compound, space group, case, method, remark, result
RuNiGaAl, Pmmm, "neutral Ru-on-Ni antisite, 32-atom cell, from the pure elements", r2SCAN, -, defect formation energy -0.10 eV
LiMoOsAl, "F4̄3m, no. 216", "In replacing Al, 1 in 8", HSE06, -, density of states within about 0.4 eV of the Fermi level 0.097 states/eV per atom
Co, -, "(0001) surface slab, about 15 Å thick, with Fe for the outermost Co", PBEsol, -, mean distance to the nearest neighbour 2.303 Å; height between the outermost atoms 13.52 Å; distance from a replaced site to the nearest atom of the rest of the film 2.400 Å
Au₃Ag₇Zn, "P3, no. 143", "neutral native Au interstitial, 33-atom cell", HSE06, doubtful, density of states within about 0.4 eV of the Fermi level 0.211 states/eV per atom
(100)-oriented LaGa₂Al₄ surface, "Cmmm, no. 65", 6.3 Å film, r²SCAN+SOC, doubtful, density of states within about 0.2 eV of the Fermi level 0.482 states/eV per atom
ZrIr₂Cu, "P4/mmm, no. 123", -, PBEsol, -, bulk modulus 242 GPa
PbZnO₂, "P4mm, no. 99", "two-dimensional structure, 1 layer", r²SCAN+rVV10, -, cleavage energy 0.34 J/m²
In3Se2S2, C2/m, "(001) surface, 19.9 Å film", PBEsol+D3(BJ), -, density of states within about 0.2 eV of the Fermi level 0.211 states/eV per atom
InHBr, "C2/m, no. 12", -, optB88-vdW, doubtful: it includes the strain energy of another functional's geometry, energy of formation -0.59 eV per atom
MnCo3B2, Fmm2, "neutral B vacancy, 36-atom cell", PBEsol+DMFT, -, largest lasting moment of a d shell in the paramagnet 2.571 μB; largest instantaneous moment of a d shell 3.001 μB
CSi₃, "Cmme, no. 67", -, r2SCAN, -, volume 16.5 Å³ per atom
ordered ZrS₀.₅Se₀.₅Te, "Pm, no. 6", "two-dimensional structure, 1 layer", HSE06+D3(BJ), doubtful: it includes the strain energy of another functional's geometry, energy of formation -1.19 eV per atom
Sc₆RhTe₂, "P31m, no. 157", -, mBEEF, -, density of states within about 0.4 eV of the Fermi level 0.980 states/eV per atom
Rb₃TeF, "Pm3̄m, no. 221", -, B3PW91, -, longitudinal speed of sound in a polycrystal 2.941 km/s; transverse speed of sound in a polycrystal 1.734 km/s; elastic Debye temperature 175.2 K
HgTe, "F4̄3m, no. 216", "Mn replacing Hg, 1 in 16", r²SCAN+rVV10, -, substitution energy -0.77 eV
(100)-oriented ZrVSe₄ surface, "P2₁, no. 4", 11.1 Å film, optB88-vdW, "doubtful: the cells may differ in a second way, such as a distortion that only some of them made, so their differences needn't come from the stated change", work function 5.42 eV
ZnAl₆SnN₈, "P4̄2m, no. 111", "Ga replacing Al (site 3 of 3), 1 in 12", r²SCAN+rVV10, -, theoretical widest gap near the Fermi level 2.244 eV; theoretical gap between filled and empty levels 2.244 eV
Ba₂PdAu₆Si, "R3̄m, no. 166", "neutral Ba vacancy, 30-atom cell", r²SCAN+D3(BJ)-ATM, -, density of states within about 0.4 eV of the Fermi level 0.316 states/eV per atom
Hf₃FeCo₂, "P3̄m1, no. 164", "neutral Hf antisite on the Co site (site 2 of 3), 36-atom cell", PBEsol+DMFT, -, largest lasting moment of a d shell in the paramagnet 0.507 μB; largest instantaneous moment of a d shell 1.702 μB
ZrPdSn, "Pnma, no. 62", -, HSE12s, -, theoretical band gap 0.00 eV
PdNiGe, "P4/nmm, no. 129", "As replacing Pd, 1 in 8", r²SCAN+rVV10, -, substitution energy 2.51 eV
ordered Hg₀.₅Zn₀.₅Te, "P2, no. 3", "Cd replacing Zn (site 2 of 2), 1 in 6", SG4, doubtful: it includes the strain energy of another functional's geometry, substitution energy 0.07 eV
Sc2HfRu3, P4/mmm, "(101) surface, 6.0 Å film", HSE06, doubtful: it includes the strain energy of another functional's geometry, surface energy 2.49 J/m²
Ba₂SrO₃, "Fddd, no. 70", -, LDA, doubtful: it includes the strain energy of another functional's geometry, energy of formation -2.94 eV per atom